DFT results

* hexagonal Ti2GeN in P63/mmc, spin-orbit: if heavy: r2SCAN meta-GGA 300 K resistivity of 8-nm-wide square nanowires from r2SCAN, corrected for spin-orbit interaction where applicable 22.9 μΩ cm
* hexagonal Ti4ZnC3 in P63/mmc, spin-orbit: if heavy: r2SCAN meta-GGA 300 K resistivity of 8-nm-wide square nanowires from r2SCAN, corrected for spin-orbit interaction where applicable 34.2 μΩ cm
* cubic Sc3GaN in Pm-3m, spin-orbit: if heavy: r2SCAN meta-GGA 300 K resistivity of 8-nm-wide square nanowires from r2SCAN, corrected for spin-orbit interaction where applicable 49.4 μΩ cm
* tetragonal Co3Be13Al2 in I-4m2, spin-orbit: if heavy: r2SCAN meta-GGA 300 K resistivity of 8-nm-wide square nanowires from r2SCAN, corrected for spin-orbit interaction where applicable 43.7 μΩ cm
* orthorhombic VCr3SiB4 in Imm2, spin-orbit: if heavy: r2SCAN meta-GGA 300 K resistivity of 8-nm-wide square nanowires from r2SCAN, corrected for spin-orbit interaction where applicable 33.3 μΩ cm
* MgCu2-type CaAl2: r2SCAN meta-GGA 300 K resistivity of 8-nm-wide square nanowires from r2SCAN, corrected for spin-orbit interaction where applicable 27.1 μΩ cm, electron Drude lifetime τ_D at T = 300 K from r2SCAN, with spin–orbit correction if any 13.4 fs, phonon-limited resistivity at 77 K from the Ziman formula (r2SCAN, including any spin-orbit correction) 0.99 μΩ cm, unscreened plasma frequency (r2SCAN, spin-orbit corrected where applicable) 6.01 eV, r2SCAN phonon-limited temperature coefficient of resistivity α at 300 K with any correction for spin-orbit coupling 0.389 % per K, r2SCAN electrical resistivity anisotropy ratio (max/min, including any SOC correction) 1.00
* cubic CoGaAs in F-43m, spin-orbit: if heavy: r2SCAN meta-GGA 300 K resistivity of 8-nm-wide square nanowires from r2SCAN, corrected for spin-orbit interaction where applicable 38.1 μΩ cm
* orthorhombic Co2InP in Pmmn, spin-orbit: if heavy: r2SCAN meta-GGA 300 K resistivity of 8-nm-wide square nanowires from r2SCAN, corrected for spin-orbit interaction where applicable 19.0 μΩ cm
* tetragonal KRh2As2 in I4/mmm, spin-orbit: if heavy: r2SCAN meta-GGA 300 K resistivity of 8-nm-wide square nanowires from r2SCAN, corrected for spin-orbit interaction where applicable 32.9 μΩ cm
* Sr2N in P-3m1: r2SCAN meta-GGA 300 K resistivity of 8-nm-wide square nanowires from r2SCAN, corrected for spin-orbit interaction where applicable 27.8 μΩ cm, electron Drude lifetime τ_D at T = 300 K from r2SCAN, with spin–orbit correction if any 91.1 fs, phonon-limited resistivity at 77 K from the Ziman formula (r2SCAN, including any spin-orbit correction) 1.02 μΩ cm, unscreened plasma frequency (r2SCAN, spin-orbit corrected where applicable) 2.65 eV, r2SCAN phonon-limited temperature coefficient of resistivity α at 300 K with any correction for spin-orbit coupling 0.386 % per K, resistivity anisotropy ρ_max/ρ_min 16.52
* tetragonal Mg8CuAg2In3 in P4/mmm, spin-orbit: if heavy: r2SCAN meta-GGA 300 K resistivity of 8-nm-wide square nanowires from r2SCAN, corrected for spin-orbit interaction where applicable 12.6 μΩ cm
* monoclinic MgSc2AlZr2N6 in C2/m, spin-orbit: if heavy: r2SCAN meta-GGA 300 K resistivity of 8-nm-wide square nanowires from r2SCAN, corrected for spin-orbit interaction where applicable 45.8 μΩ cm
* AlB2-type scandium diboride, spin-orbit: if heavy: r2SCAN meta-GGA 300 K resistivity of 8-nm-wide square nanowires from r2SCAN, corrected for spin-orbit interaction where applicable 20.0 μΩ cm
* tetragonal ScCu7As in P4/nmm, spin-orbit: if heavy: r2SCAN meta-GGA 300 K resistivity of 8-nm-wide square nanowires from r2SCAN, corrected for spin-orbit interaction where applicable 23.4 μΩ cm
* orthorhombic Cr5C4N in Amm2, spin-orbit: if heavy: r2SCAN meta-GGA 300 K resistivity of 8-nm-wide square nanowires from r2SCAN, corrected for spin-orbit interaction where applicable 13.4 μΩ cm
* tetragonal Ni4ZnAl2Ge in I4/mmm, spin-orbit: if heavy: r2SCAN meta-GGA 300 K resistivity of 8-nm-wide square nanowires from r2SCAN, corrected for spin-orbit interaction where applicable 22.7 μΩ cm